DFT results

[rev-vdW-DF2] AbbA BccB AbbA BaaB-stacked 4-layer GaS, sites labeled bottom to top, uppercase for anions and lowercase for cations (remark: not checked against measurements): atom-averaged electrostatic potential of layer 2 minus that of layer 1 (counting from the bottom) = -8.8 mV, atom-averaged electrostatic potential of layer 3 minus that of layer 2 (counting from the bottom) = 16.8 mV, atom-averaged electrostatic potential of layer 4 minus that of layer 3 (counting from the bottom) = -7.0 mV